With r²SCAN+rVV10, we obtain for a film of Al(110) on GeSe(001), fit 3 a minimum distance across the interface d_min of 2.51 Å and an interface dipole Δ of -0.460 eV. Calculations on orthorhombic Bi2GeO5 (Cmc2_1) with DFT (r2SCAN) yield a bulk modulus K of 67 GPa. With r²SCAN+rVV10, we obtain for Mo(110) on SrO(001) (rock salt structure) an interfacial spacing d of 2.44 Å. With r²SCAN+rVV10, we obtain for a film of MoGe2(001) on Ru(0001), fit 2 an interfacial work of separation of 4.13 J m-2, a minimum distance across the interface d_min of 2.44 Å and a work function difference (MoGe2 minus Ru) of -0.845 eV. Calculations on the AlP(110)–Dy interface with DFT (r2SCAN) yield an interfacial energy of -2.36 J m-2. With r²SCAN+rVV10, we obtain for a film of Cu2ZnGeS4(110) on InP(110) an interfacial work of separation of 0.964 J m-2, a minimum distance across the interface d_min of 2.17 Å and an interface dipole Δ of -0.0609 eV. Calculations on Fm-3m Pt(100) on P-43m Cu3NbSe4(100) with r²SCAN+rVV10 yield a minimum distance across the interface d_min of 2.40 Å and an interface dipole Δ of 0.798 eV. With r²SCAN+rVV10, we obtain for a film of tetragonal YSi2(101) on triclinic HfZrO4(110) [baddeleyite (110)] (remark: this method failed a lab check: work of separation) an interfacial work of separation of 1.51 J m-2. Calculations on a film of Cu(100) on Ba2OTe(001) with r²SCAN+rVV10 yield a minimum distance across the interface d_min of 2.94 Å and an interface dipole Δ of 2.17 eV. Calculations on the interface of GaAs1−xSbx (x = 0.9375) with AlAs1−xSbx (x = 0.5625), pseudomorphic on GaSb(110) with HSE06 + spin-orbit coupling yield a conduction band lineup (AlAs0.4375Sb0.5625 measured from GaAs0.0625Sb0.9375) of 0.359 eV, a valence band lineup (GaAs0.0625Sb0.9375 measured from AlAs0.4375Sb0.5625) of 0.573 eV, a computed E_g(GaAs0.0625Sb0.9375) of 0.481 eV and a computed E_g(AlAs0.4375Sb0.5625) of 1.41 eV. Calculations on Fm-3m Ag(100) on P63/mmc CuScO2(10-10) with r²SCAN+rVV10 with HSE06 band edges (remark: this method failed a lab check: a barrier's change between two metals on one substrate) yield an electron injection barrier of 1.70 eV and a hole injection barrier of 1.96 eV. Calculations on the interface between Au(001) and ZrO2(110) (polar orthorhombic hafnia type) with r²SCAN+rVV10 (remark: this method failed a lab check: a work of adhesion's change between two substrates) yield an interfacial work of separation of 1.07 J m-2, an interfacial work of adhesion (bounded above by 2γ of the metal) of 1.07 J m-2 and a θ_c of 103 degrees. With r²SCAN+rVV10, we obtain for R-3m GaGeTe(0001) on F-43m CdS(111)A an interfacial work of separation of 0.366 J m-2, a minimum distance across the interface d_min of 3.20 Å and an interface dipole Δ of -0.566 eV. With DFT (r2SCAN), we obtain for tetragonal CdIn2GeN4 (I-42m) a bulk modulus K of 150 GPa. Calculations on a film of cubic CdSe(110) on cubic GeTe(110), fit 2 with r²SCAN+rVV10 yield an interfacial work of separation of 0.620 J m-2, a minimum distance across the interface d_min of 2.93 Å and an interface dipole Δ of 0.319 eV. With r²SCAN+rVV10 with HSE06 band edges, we obtain for 1L TiS3 on a PdTe2 electrode (remark: this method failed a lab check: a barrier's change between two contacts, against spectra) an electron injection barrier of 0.349 eV and a hole injection barrier of 0.766 eV.